Crystal, Case, Method, Remark, Fermi contact term of the ¹¹⁹Sn hyperfine interaction [MHz], ¹¹⁹Sn dipolar hyperfine coupling T (A∥ = a_iso + 2T) [MHz]
tetragonal rutile SnO2, "nickel incorporated on the tin sublattice, charge +1, spin 1/2, about C2v symmetry, nucleus: Sn with 6 O at 2.05 to 2.11 Å, 4.13 Å from the atom with the most spin, mean of 4 alike", r2SCAN on HSE06 geometries, the isotropic part lacks core polarization, 17.3, -0.35